First-principles data

Formula  Case  Functional  Remark  Valence-band maximum (VBM) of the upper half-slab on the absolute vacuum scale [eV]  Conduction band edge of the slab's upper half on the absolute (vacuum) scale [eV]
bare 4H polytype SiC(112̄0)  lateral cell area of 1.07 nm²  HSE06//r2SCAN+rVV10  -  -5.95  -4.39
GaN (101̄0) slab with every top Ga bonded to one OH and every top N to one H, plus 1.0 adsorbed HCl per nm²  lateral cell area of 0.99 nm²  HSE06//r2SCAN+rVV10  a rebuilt layer, which a real surface needn't reach  -7.05  -3.36